Computed values

Within DFT (PBEsol), the band of the Si-O stretch of OH bonded to Si and Zn (one mode per cell) at the reacting site after the step Zn-O-H* + Hf(NMe2)4 → Zn-O-Hf(NMe2)3* + HNMe2 (earlier: ZnMe2 binds at O-H and loses Me as CH4, then H2O replaces the grafted group's Me with OH, releasing CH4) on α-cristobalite SiO2(101) with 4.9 single silanols per nm² (1.6 nm² cell) (remark: such values missed their lab check in r2SCAN+rVV10; the product may have lower forms) is found to have a harmonic wavenumber of 827 cm⁻¹.